{"formula": "non-crystalline InGaZnO₄ formed by cooling at 3 kelvin per picosecond", "case": "O atom (bonded to 4 In; 3.49 Å from the defect) at interstitial H (charge -1; as a hydroxyl; nearest metals Zn at 2.3 Å, Zn at 2.6 Å, Zn at 2.6 Å, In at 2.7 Å and Zn at 2.9 Å)", "xc": "LAK on r2SCAN geometries", "remark": "such values missed their lab check; a learned potential made the glass; metals trap two of the electrons, and in HSE06 such forms are almost never as stable as charge +1; includes a lasting rearrangement of the glass", "quadrupole coupling C_Q of ¹⁷O [MHz]": 2.64}
{"formula": "amorphous multicomponent oxide with In, Ga and Zn cations in a mole ratio of 10:1:1", "case": "O atom (bonded to 2 In and 1 Zn; to 3 In and 1 Zn without the defect; 1.49 Å from the defect) at an O vacancy holding two H (charge +2; as one H on metal and a hydroxyl; the missing O was bonded to 3 In and 1 Zn; nearest metals In at 1.9 Å, In at 2.3 Å, Zn at 2.6 Å, In at 2.8 Å and In at 3.4 Å)", "xc": "LAK on r2SCAN geometries", "remark": "such values missed their lab check; a learned potential made the glass", "quadrupole coupling C_Q of ¹⁷O [MHz]": 2.39}